Simulation summary

Calculations on zinc-blende BeS in F-43m with PET-OMat (a learned potential that was trained on PBE), at its own relaxed structure and not DFT's yield a mean atomic volume of 14.5 Å³ per atom.

With HSE06+D3, we obtain for Er₂CdS₄ in No. 227 (remark: 4f levels left out) a calculated band gap of 2.06 eV. In experiments on Er2CdS4 (Fd-3m), the band gap is 1.8 eV (spinel).